Computed values

When the vanadium antimonide V$_2$Sb (space group I4/mmm) is calculated with PET-OMat-S (machine-learned potential), the bulk modulus B$_0$ is 146 GPa.